According to r2SCAN+rVV10, the reaction Sn-O + HBr → Sn-Br + H-O of one molecule with one Sn-O bond in SnO2 glass (FS of the reaction at a single 2.04 Å bond chosen for low ETS, 6 O around the attacked Sn and 3 Sn around the leaving O, its other bonds at 100° and 121° to this one) (remark: a learned potential made the glass; other bonds change too; the molecule splits at another bond first; the attacked bond doesn't fully break) has a net Bader charge of the tin atom under attack of 2.45 e, a leaving O Bader charge of -1.28 e, a net Bader charge on the reacting molecule's Br of -0.45 e and a Bader charge on the transferred H atom of 0.66 e.